Calculated properties

| crystal | method | remark | net Bader charge on the adsorbate [e] | work function change on adsorption (one adsorbate per 1.01 nm²) [eV] | highest harmonic wavenumber of the adsorbate [cm-1] |
|---|---|---|---|---|---|
| AlClI adsorbed on the Al/Rh-terminated RhAl(110) surface | rev-vdW-DF2 | a pose with a barely broken bond is lower; some starts fell apart, so it may be short-lived | 0.58 | 0.21 | 535 |